Calculated properties

Ir2CoAl3 [P4/mmm], neutral iridium vacancy defect, relative to the pure elements, supercell of 24 atoms | DFT-PBEsol | defect formation enthalpy ΔHf: 2.09 eV
La6As2P3S [C2/m], neutral As vacancy, 36-atom cell, from the pure elements | DFT (r2SCAN) | defect formation enthalpy ΔHf: 3.98 eV
Mn2RuC6N6 [P-31m], neutral interstitial hydrogen atom, relative to the pure elements, supercell of 30 atoms | DFT (r2SCAN) | defect formation enthalpy ΔHf: 1.27 eV
Ag5In2Sn [Pmmm], neutral silver antisite on the tin site, relative to the pure elements, supercell of 32 atoms | hybrid DFT (HSE06) (remark: doubtful: it includes the strain energy of another functional's geometry) | defect formation enthalpy ΔHf: -0.40 eV
Ba2Pt3ZnSi4 [P-4m2], neutral zinc antisite on the platinum site (5-fold site), relative to the pure elements, supercell of 30 atoms | hybrid DFT (HSE06) (remark: doubtful: it includes the strain energy of another functional's geometry) | defect formation enthalpy ΔHf: 1.78 eV
BaAu6Si8 [R-3], neutral interstitial neon atom, relative to the pure elements, supercell of 30 atoms | DFT-PBEsol | defect formation enthalpy ΔHf: 2.94 eV
La3ScZn4 [P4/mmm], neutral zinc vacancy defect (5-fold site), relative to the pure elements, supercell of 32 atoms | r²SCAN+D3(BJ)-ATM | defect formation enthalpy ΔHf: 1.35 eV
SnZnSeTe, neutral zinc vacancy defect in a sheet, relative to the pure elements, supercell of 36 atoms | hybrid DFT (HSE06) (remark: doubtful: it includes the strain energy of another functional's geometry) | defect formation enthalpy ΔHf: 2.15 eV